| formula | system | theory | remark | result |
|---|---|---|---|---|
| reaction of SiH$_2$(GeH$_3$)–GeH$_3$ (model compound for SiGe) with HF and the H$_3$O⁺ ion that cleaves the Si–Ge linkage in water | associative route in 1 M pre-associated etchant with 3 extra explicit solvent waters | ωB97M-V/C-PCM//B3LYP-D4 | this method missed its lab check | Gibbs energy of the reactant complex relative to the separated reactants (25 °C) 47.7 kJ/mol; Gibbs energy of the first intermediate relative to the separated reactants (adduct, 25 °C) 144.8 kJ/mol; Gibbs energy of the second intermediate relative to the separated reactants (with the bond broken and a new group on the center, 25 °C) 161.9 kJ/mol; Gibbs energy of the product complex relative to the separated reactants (25 °C) -22.9 kJ/mol |
| water attack on the Si-O bond of Si(OH)$_3$-OH, assisted by HF, in aqueous solution | extra explicit waters: 3, etchant: 1 M, mechanism: associative | DLPNO-CCSD(T)/CBS//B3LYP-D4 plus ωB97M-V/SMD solvation | this method missed its lab check | Gibbs energy of the reactant complex relative to the separated reactants (25 °C) 22.9 kJ/mol; Gibbs energy of the first transition state relative to the separated reactants (Si-O forms, 25 °C) 68.9 kJ/mol; Gibbs energy of the first intermediate relative to the separated reactants (adduct, 25 °C) 68.3 kJ/mol; Gibbs energy of the second intermediate relative to the separated reactants (adduct, 25 °C) 88.5 kJ/mol; Gibbs energy of the third intermediate relative to the separated reactants (adduct, 25 °C) 68.0 kJ/mol; Gibbs energy of the product complex relative to the separated reactants (25 °C) 20.3 kJ/mol |